First-principles data

Task: estimate the DFT (r2SCAN) result for trigonal AgAlS2 (P3m1) (+0.5% uniaxial strain along [11-20]).
Answer: E_strained − E_unstrained 0.142 meV/atom and uniaxial stress (tension positive) 0.545 GPa

Q: What does DFT (r2SCAN) give for thortveitite-type In2Si2O7 (+0.8% uniaxial strain along [001])?
A: The CBM effective mass is 0.38 m₀.

Q: What does DFT-PBEsol give for rhombohedral WSiC2 (R3m)?
A: The average DOS within approximately ±0.2 eV of the Fermi level is 0.411 states/eV per atom and the avg. Fermi velocity v_F is 3.433 10⁵ m/s.

Task: estimate the PET-OMat-S (machine-learned potential) result for monoclinic Fe4Pt3Mn (C2/m) (remark: without LO-TO splitting).
Answer: ω_max(Γ) 256 cm⁻¹

Q: What does DFT-PBEsol give for a freestanding sheet of W2S2SeTe (remark: doubtful)?
A: The IP is 5.46 eV.

Q: What does optPBE-vdW give for tetragonal GdPd2Si2 (I4/mmm) (-4.5% uniaxial strain along [001])?
A: The average volume per atom is 17.5 Å3/atom.

Task: estimate the DFT (r2SCAN) result for monoclinic Sn6SSeTe4 (Cm) (remark: doubtful: the gap is so narrow that the bands may be inverted).
Answer: hole eff. mass (directional harmonic avg.) 0.108 m₀

Task: estimate the DFT (r2SCAN) result for orthorhombic V2Fe3Sn3 (Pmmm).
Answer: average DOS within approximately ±0.2 eV of the Fermi level 0.560 states/eV per atom, spin polarization near the Fermi level -19.36 % and maximum local spin moment 2.657 μ_B

Q: What does DFT (r2SCAN) give for rhombohedral Al4As3Sb (R3m)?
A: The hole eff. mass (directional harmonic avg.) is 0.278 m₀.

Task: estimate the hybrid DFT (HSE06) result for orthorhombic ZnSiBiSb (I212121).
Answer: theoretical bandgap 0.41 eV

Q: What does DFT (r2SCAN) give for rhombohedral Sc2AsSb (R-3m)?
A: The average volume per atom is 22.9 Å3/atom.

Q: What does DFT (r2SCAN) give for monoclinic AgAlSeSO8 (C2/m) (C2/m order with 100% unlike pairs)?
A: The formation enthalpy is -1.47 eV/atom.

Q: What does LAK give for trigonal PbMoF6 (P312) (+1.5% uniaxial strain along [0001])?
A: The maximum local spin moment is 1.704 μ_B.

Q: What does TASK give for half-Heusler TiPtGe (+1.2% biaxial strain in the (110) plane)?
A: The hole eff. mass (directional harmonic avg.) is 0.565 m₀.

Task: estimate the SCAN+rVV10 result for orthorhombic FeSn2 (Fddd).
Answer: net magnetization 0.78 μB per atom

Q: What does r2SCAN+D3(BJ) give for monoclinic C6H4N2Se (P21/c) (at 6 GPa)?
A: The cell length a is 7.200 Å, the b is 6.757 Å, the lattice parameter c is 10.67 Å, the ρ is 2.474 g/cm3, the ⟨d_NN⟩ is 1.191 Å and the smallest first-neighbour distance of carbon is 1.075 Å.